Within PET-OMAD-S (machine-learned potential), Ta2VN3 [P-6, #174] is found to have a softest optical mode frequency at q = 0 (negative if unstable) of 160.8 1/cm.
Li5SbO [F-43m, #216] was studied in r²SCAN, where its mh* (harmonic average over directions) equals 0.340 m₀.